Crystal; Case; Theory; Remark; Quadrupole coupling C_Q of ¹⁷O [MHz]; Field-gradient asymmetry η
InGaZnO₄ in the amorphous state; "O atom (bonded to 1 In, 2 Ga and 1 Zn; to 3 In and 1 Ga without the defect; 1.86 Å from the defect) at an O vacancy holding one H (charge -1; as H on metal; the missing O was bonded to 3 In and 1 Ga; nearest metals Ga at 1.5 Å, Zn at 1.9 Å, Ga at 2.2 Å, Zn at 3.2 Å and Ga at 3.3 Å)"; r²SCAN; "such values missed their lab check; a learned potential made the glass; metals trap two of the electrons, and in HSE06 such forms are almost never as stable as charge +1"; 4.18; 0.29